Formula; Symmetry; Method; Remark; Transverse speed of sound in a polycrystal [km/s]; Elastic Debye temperature [K]
RbScGeBr3Cl3; P1; PET-OMat-S (machine-learned potential); -; 1.267; 129.3
ordered PbSe0.25S0.75; Pm-3m; GGA-PBEsol; -; 1.997; 222.0
In2Al3P4As; Imm2; GGA-PBEsol; -; 3.217; 377.0
Ca4TaSbN6; C2; PET-OMat-S+D3(BJ) (machine-learned potential); -; 3.113; 415.3
KNaLiAlH6; F-43m; GGA-PBEsol; -; 4.263; 636.0
Hf2ZrN; Cmmm; HSE06 hybrid DFT; -; 2.742; 348.3
W3Fe5; P4/mmm; GGA-PBEsol; -; 2.613; 375.4
OsAs4; C222_1; GGA-PBEsol; -; 3.010; 373.6
Li2AcAlSe3S; Cm; GGA-PBEsol; -; 2.306; 271.3
Pb2Zn2S3Te; Pm; GGA-PBEsol; -; 1.475; 167.8
CrZrCN; R3m; HSE06 hybrid DFT; not the ground state; 5.293; 784.3
Au2Al2S3Se; C2; GGA-PBEsol; -; 1.747; 212.1
Be2Cd2STe3; Pmm2; GGA-PBEsol; -; 2.025; 230.0
LaAg2Au2; Immm; GGA-PBEsol; -; 1.189; 145.9
PbZn3Te2Se2; Cmm2; GGA-PBEsol; -; 1.560; 173.0
WMoRhAg; Pmmm; HSE06 hybrid DFT; -; 2.579; 349.0
Cu2CdSiSTe2Se; Cm; PET-OMat-S (machine-learned potential); -; 2.017; 230.7
CsNaLiTaS4; I-4; PET-MAD-S 1.6 (machine-learned potential); -; 1.709; 188.1
SrAlGaPo4; I222; HISS; -; 1.454; 145.9
Al2In2AsBi3; Pmm2; GGA-PBEsol; -; 1.779; 186.0
Pd2AgAu; P2/m; GGA-PBEsol; -; 1.984; 266.2
ScSbO4; Cmmm; GGA-PBEsol; -; 4.151; 604.1
Zn4TaNbN6; C2; HSE06 hybrid DFT; -; 2.986; 430.6
CoAl2; P4/mmm; HSE06 hybrid DFT; -; 4.159; 566.0
Pd3Cu2Ag; P-3m1; SevenNet-0 (machine-learned potential); -; 1.414; 194.7
Mg2BeSe3; Cc; GGA-PBEsol; -; 2.484; 292.9
ordered Mg0.75Cd0.25Se; Cm; GGA-PBEsol; -; 1.925; 216.1
Rb2K2SrCa3Sb4; Fmm2; GGA-PBEsol; -; 1.629; 158.3
Ni4InSn7; Amm2; PET-OMat-S (machine-learned potential); -; 2.005; 249.5
In2BP3; Imm2; GGA-PBEsol; -; 3.164; 387.2
ordered Ru5Si0.5Ge0.5; C2/m; GGA-PBEsol; -; 2.762; 389.6
Ta2Ti3CN4; P3m1; GGA-PBEsol; -; 3.674; 564.5